Calculated properties

freestanding (110)-oriented tetragonal Hf0.5Zr0.5O2 (P42/nmc) thin film with a thickness of 6 cation layers, indexed on a 3.6 × 3.6 × 5.2 Å cell, Hf and Zr in alternate planes, bare by one-shot HSE06 on r2SCAN+rVV10 orbitals and geometries (remark: not checked against measurements) => energy of the crystal that it was cut from relative to the bulk monoclinic (P21/c) phase 125.9 meV per cation